Ge₅SnSiC₅ (Pm) by r2SCAN => ⟨dNN⟩ for Si 1.976 Å, ⟨dNN⟩ for Sn 2.093 Å